First-principles data

HSE06 hybrid DFT run on Na3Y(CO3)3 (Ama2) finished: E_form = -2.07 eV/atom
r2SCAN+rVV10 run on Na2LiScBi2 (P-4m2) finished: E_form = -0.61 eV/atom
r2SCAN meta-GGA run on Li2CuAuO4 (Fmmm) finished: E_form = -1.05 eV/atom
r2SCAN meta-GGA run on La5Rh3Sb2 (I213), nonmagnetic calculation finished: E_form = -0.94 eV/atom